LDA on r²SCAN+rVV10 geometries predicts that a freestanding MgO thin film with (100) surfaces and 8 cation layers derived from the Fm-3m rocksalt structure (2×2 cell, with 1 H2O taken up on each face per 35 Å² cell) (remark: not checked against measurements) has an energy relative to the bulk rock salt (Fm-3m) phase and free H2O at 0 K of 111.3 meV per cation.